DFT results

compound & symmetry & system & functional & remark & harmonic frequency [cm⁻¹] \\
\hline
4H-SiC & P6$_3$mc, #186 & P-for-Si substitution paired with a Sc-for-Si substitution, 4H polytype, charge +1, C1 symmetry, local vibrational mode: the only one, mostly of atoms other than the defect's P, in a phonon gap & RPBE at r²SCAN's lattice & its lab check passed, but had no case like this & 662 \\